First-principles data

According to rev-vdW-DF2, the surface reaction P(CH3)3* → P(CH3)2* + CH3* on η2 CuAl(001) (Al/Cu termination, b < c < a setting) (remark: not checked against measurements) has a reaction energy (each species adsorbed separately) of -0.59 eV.
At the binary-encounter-Bethe (BEB) theory on G0W0 levels//ωB97X-D3(BJ) level, gaseous CFClI (name: chlorofluoroiodomethyl radical) (remark: not checked against measurements) shows an electron-impact ionization rate coefficient (Maxwellian electrons, kT = 2 eV) of 3.6e-16 m³/s, an electron-impact ionization rate coefficient (Maxwellian electrons, kT = 3 eV) of 2.8e-15 m³/s, an electron-impact ionization rate coefficient (Maxwellian electrons, kT = 5 eV) of 1.7e-14 m³/s and an electron-impact ionization rate coefficient (Maxwellian electrons, kT = 10 eV) of 8.2e-14 m³/s.
At the r2SCAN+rVV10 level, the reaction O-H* + InCp → O-In* + CpH (first ligand exchange) on hydroxylated rutile SnO2(110) with 4.7 terminal OH and 4.7 bridging OH per nm² (lateral cell area of 1.29 nm²) (remark: not checked against measurements; sensitive to the slab's thickness) shows a reaction energy (from the separated reactants to the separated products) of -0.35 eV, a reaction energy (from the separated reactants to the adsorbed products, before desorption) of -0.84 eV and a desorption energy of the gaseous product of 0.48 eV.
At the harmonic transition-state theory on optB88-vdW//rev-vdW-DF2 level, the reaction Ru(acac)2* → Ru(acac)* + acac* on Al/Ru-terminated RuAl(110) (acac: acetylacetonate) (remark: the same calculation in rev-vdW-DF2 missed its lab check on barriers; a much lower path may exist; DFT didn't follow the whole path) shows a log10 of the forward rate constant in s⁻¹ (200 °C) of -3.7, a log10 of the forward rate constant in s⁻¹ (300 °C) of -0.7, a log10 of the forward rate constant in s⁻¹ (400 °C) of 1.4 and a log10 of the backward rate constant in s⁻¹ (300 °C, per site at unit coverages) of -3.5.
At the DD-r2SCAN level, a Ta-on-Hf substitution next to a Sc-on-Hf substitution in polar orthorhombic HfO2 (Pca21) (minimum-energy configuration at every charge state) (remark: not checked against measurements) shows a relaxation volume (charge -1, Fermi level at the valence band top) of -0.1 Å³ and a relaxation volume (charge -1, Fermi level at the conduction band bottom) of -1.9 Å³.
According to PBEsol ΔSCF on r2SCAN+rVV10 geometries, a surface Zr atom (bonded to 6 O, and to I of the adsorbate; 1.3 Å below the adsorbate-free surface's top heavy atom) beside reacted HI (split into I (on Zr) and H (on O)) on bare, unpassivated (-111) surface of the monoclinic polymorph of ZrO2 (adsorption density 0.75 nm⁻²) (remark: its lab check passed, but had no case like this; other products may be lower; less sure for a transition metal in a compound) has a core-level Zr 3d5/2 binding-energy shift (relative to the substrate's own line) of -0.05 eV.
At the ωB97X-D3(BJ) level, the gas-phase ligand exchange Ga(C2H5)3 + SiH3N(CH3)2 → Ga(N(CH3)2)(C2H5)2 + SiH3CH2CH3 shows a Ga-C distance (reacting bond in the first reactant) of 1.98 Å, a Ga-C Mayer bond order (reacting bond in the first reactant) of 1.01, a Hirshfeld charge on the Ga in the first reactant of 0.50 e, a Si-N distance (reacting bond in the second reactant) of 1.72 Å, a Si-N Mayer bond order (reacting bond in the second reactant) of 1.11 and a Hirshfeld charge on the Si in the second reactant of 0.34 e.
At the r2SCAN with half a core hole level, an O atom (neighbours Ga at 1.91 Å (which has 4 O), Ga at 2.07 Å (5 O), In at 2.23 Å (5 O), In at 2.24 Å (7 O)) in amorphous indium-gallium oxide (3:1 In:Ga) (no defects, quench #5, broadening = 1 eV, energy calibrated to expt. ZnO peak) (remark: such values missed their lab check; a learned potential made the glass) shows an onset of the O K-edge absorption (where the cross-section reaches 0.25 Mb) of 532.30 eV, a centroid of the O K-edge absorption (over 528 to 548 eV) of 538.77 eV, a peak energy of the O K-edge absorption (1st of 2 peaks) of 534.2 eV and a peak energy of the O K-edge absorption (2nd of 2 peaks) of 540.4 eV.
At the HSE06 on r2SCAN geometries level, a Zn atom (bonded to 4 O; 3.42 Å from the defect) at interstitial H (charge -1; as H on metal; nearest metals Zn at 1.6 Å, Zn at 1.8 Å, Ga at 2.9 Å, Zn at 3.2 Å and Zn at 3.3 Å) in amorphous gallium-zinc oxide (1:1 Ga:Zn) (remark: such values missed their lab check; a learned potential made the glass; usually not the lowest form at this charge; the sign means little, as η is near 1) shows a quadrupole coupling C_Q of ⁶⁷Zn of 32.6 MHz.
At the PBEsol on HSE06 geometries level, an O vacancy next to a Mg-on-Al substitution in theta-Al2O3 (charge 0, spin 1/2, on the O site with 3 Al at a mean 1.83 Å and the Al site with 6 O at a mean 1.93 Å, about C1 symmetry, nucleus: Mg with 5 O at 1.95 to 2.10 Å, part of the defect, 3.33 Å from the atom with the most spin) (remark: this charge is never the stable one) shows a quadrupole coupling eQVzz/h of ²⁵Mg of 12.7 MHz and a net spin on the atom (in its Voronoi cell) of 0.108 electrons.
According to optB88-vdW//rev-vdW-DF2, Mo(C6H6)2_ad on the Si termination of tetragonal MoSi2(112) already bearing Cl adatoms at an areal density of 6.1 nm⁻² (lateral cell area: 1.65 nm²) (remark: the same calculation in rev-vdW-DF2 missed its lab check on clean surfaces; the surface itself rearranges; includes a transfer of charge that depends on the cell, and is probably overstated; the search may have missed a lower arrangement of the layer; may include a further rebuilding of the surface) has an adsorption energy (negative if bound) of -1.56 eV and a change in adsorption energy from the clean surface (positive if weaker) of -0.41 eV.
At the r2SCAN level, a Zn atom (bonded to 4 O; 3.61 Å from the defect) at interstitial H (charge -1; as a hydroxyl; nearest metals Ga at 2.3 Å, Ga at 2.5 Å, Ga at 2.5 Å, Zn at 3.0 Å and Zn at 3.5 Å) in amorphous gallium-zinc oxide (1:2 Ga:Zn) (remark: not checked against measurements; a learned potential made the glass; metals trap two of the electrons, and in HSE06 such forms are almost never as stable as charge +1; without the cell's charged background, about 0.2 eV higher per unit of positive charge; with the core hole its sign may differ) shows an initial-state Zn 1s binding-energy shift (relative to its element's mean in the defect-free film) of -0.19 eV and an initial-state Zn 1s binding-energy shift (relative to the same atom without the defect) of 0.10 eV.
According to PBEsol, a free-standing 1.13 nm thick (111) film of Pt (Fm-3m) (5 atomic layers, with 7.5 H atoms/nm² adsorbed in an ordered layer on the top face) (remark: not checked against measurements) has an adsorption energy per H atom (against ½ H2, negative if bound, without zero-point energy) of -0.65 eV.
According to r2SCAN on r2SCAN+rVV10 geometries, a surface Si atom (bonded to Si and 2 Ge, and to N of the adsorbate; 0.4 Å below the adsorbate-free surface's top heavy atom) beside intact adsorbed SiMe2(NMe2)2 on clean Si0.5Ge0.5(100)-p(2×2) with buckled dimers (adsorption density 0.82 nm⁻²) (remark: one random arrangement of the alloy; at best metastable, as a reacted form is lower) has a Bader charge of Si (ground state) of 0.47 e and a Bader charge of Si (with the core hole, counting its charge) of -0.21 e.
According to r2SCAN ΔSCF on r2SCAN+rVV10 geometries, a surface Ge atom (bonded to 3 Ge, and to N of the adsorbate; 1.6 Å below the adsorbate-free surface's top heavy atom) beside reacted Hf(NMe2)4 (turned into C8H26HfN4O (with H2O from the slab, on Ge and O)) on Ge(100)-(2×1) with every dimer capped by one OH and one H, the OH groups aligned on one side of the row (adsorption density 0.78 nm⁻²) (remark: its lab check passed, but had no case like this; a 3p hole stands in for the 3d one; other products may be lower) has a core-level Ge 3d5/2 binding energy (from the vacuum level of the adsorbate-free surface, calibrated to one measured line) of 34.27 eV, a core-level Ge 3d5/2 binding-energy shift (relative to the substrate's own line) of 0.43 eV, an initial-state part of the Ge 3d5/2 shift (relative to the substrate's own line) of 0.28 eV and a final-state (screening) part of the Ge 3d5/2 shift (relative to the substrate's own line) of 0.15 eV.
At the RPBE-D3//r2SCAN+rVV10 level, SiMe3(NHSiMe3) adsorbed on bare rutile TiO2(110) (coverage 0.87 per nm², intact) (remark: not checked against measurements; depends on the slab's thickness) shows an adsorption energy (negative if bound) of -1.37 eV.
According to RPBE ΔSCF on r2SCAN+rVV10 geometries, an O atom (bonded to S) of intact adsorbed MeSO3H on bare Co(0001) (coverage 1.19 per nm²) (remark: not checked against measurements; at best metastable, as a reacted form is lower) has a core-level O 1s binding-energy shift (relative to O bonded to S in gaseous MeSO3H, after adding the adsorbate-free surface's work function) of -1.27 eV.
At the r2SCAN+rVV10 level, a surface Ti atom (bonded to H and 9 Ti, and to O of the adsorbate; 0.1 Å above the adsorbate-free surface's top heavy atom; one of 2 alike) beside reacted iPrOH (split into C3H7O (on Ti) and H (on Ti)) on clean Ti(0001) surface (adsorption density 0.84 nm⁻²) (remark: other products may be lower) shows a bond length Ti-H of 2.03 Å, a shortest bond length Ti-Ti of 2.76 Å, a longest bond length Ti-Ti of 3.06 Å and a bond length Ti-O (to the adsorbate) of 2.14 Å.
At the r2SCAN-D4//ωB97X-D3(BJ) level, the reactant complex of the gas-phase ligand exchange Ti(N(CH3)2)2Cl2 + BH3 → TiH(N(CH3)2)Cl2 + BH2N(CH3)2 (singlet) (remark: not checked against measurements) shows an enthalpy at 298 K relative to the separated reactants of -67.2 kJ/mol.
At the r2SCAN+rVV10 level, C2H4 adsorbed on hydroxylated bixbyite Y2O3(111), with 3.1 bridging OH per nm² (coverage 0.52 per nm², intact) (remark: not checked against measurements) shows an adsorption energy (negative if bound) of -0.49 eV.
At the optB88-vdW//rev-vdW-DF2 level, the dissociation of adsorbed EtCpH into adsorbed EtCp and H on Ir(100) (EtCpH: 1-ethylcyclopentadiene) (remark: not checked against measurements) shows a reaction energy (each species adsorbed separately) of -0.66 eV.
According to BEEF-vdW on rev-vdW-DF2 geometries, an ordered monolayer of the amine C6H7N (R-NH2 → RNH2*, R = phenyl) on bare Al(111) surface (4.84 molecules per square nanometre, with 2 in the computational cell) (remark: not checked against measurements; a thicker slab binds a little more weakly; not every molecule is bonded to the surface) has a reaction energy per molecule (from the uncoated surface and the gas, negative if favourable) of -0.48 eV.
At the transition-state theory on RPBE with rev-vdW-DF2's prefactor level, a lone titanium adatom on otherwise adsorbate-free β-Mo2N(001) (remark: the same calculation in r2SCAN+rVV10 missed its lab check on barriers) shows a rate per path of hopping in the easiest direction (25 °C) of 12000 s⁻¹, a rate per path of hopping in the easiest direction (100 °C) of 630000 s⁻¹, a rate per path of hopping in the easiest direction (250 °C) of 5.7e+07 s⁻¹ and a rate per path of hopping in the easiest direction (400 °C) of 6.9e+08 s⁻¹.
At the LAK on r2SCAN geometries level, a Zn atom (bonded to 4 O; 3.89 Å from the defect) at interstitial H (charge -1; as H on metal; nearest metals Zn at 1.7 Å, Ga at 1.9 Å, Zn at 2.4 Å, Ga at 2.5 Å and In at 3.4 Å) in amorphous InGaZnO_x (In/Ga/Zn molar ratio 1/2/1) (remark: such values missed their lab check; a learned potential made the glass; usually not the lowest form at this charge) shows a quadrupole coupling C_Q of ⁶⁷Zn of 18.3 MHz.